Computed values

scheelite-type SrZnF₄(001) grown on cubic Ge(100) by r²SCAN+rVV10 with HSE06 band edges → valence offset (film less substrate) -6.29 eV, conduction offset (film less substrate) 0.697 eV
C2/c MgGeO3(110) on R3m InGaZnO4(11-20) by r²SCAN+rVV10 with HSE06 band edges → valence offset (film less substrate) -0.722 eV, conduction offset (film less substrate) 0.877 eV
cubic ZnS(110) grown on rhombohedral RbYS₂(101̄1) by r²SCAN+rVV10 with HSE06 band edges → valence offset (film less substrate) 0.142 eV, conduction offset (film less substrate) 0.326 eV
Fm-3m K2S(110) on Immm Rb2PtS2(001) by r²SCAN+rVV10 with HSE06 band edges → valence offset (film less substrate) -1.53 eV, conduction offset (film less substrate) -0.583 eV
rhombohedral ZnPdF₆(011̄2) grown on rhombohedral ZnSnF₆(011̄2) by r²SCAN+rVV10 with HSE06 band edges → valence offset (film less substrate) 0.968 eV, conduction offset (film less substrate) -1.46 eV
Fm-3m Na2S(110) on Fm-3m BaS(100) by r²SCAN+rVV10 with HSE06 band edges → valence offset (film less substrate) -0.0986 eV, conduction offset (film less substrate) 0.422 eV
cubic Ge(111) grown on cubic CaO(100) by r²SCAN+rVV10 with HSE06 band edges → valence offset (film less substrate) 3.47 eV, conduction offset (film less substrate) -1.17 eV
monoclinic Ta₂O₅(110) grown on rhombohedral RbLaO₂(0001) by r²SCAN+rVV10 with HSE06 band edges → valence offset (film less substrate) -3.52 eV, conduction offset (film less substrate) -3.57 eV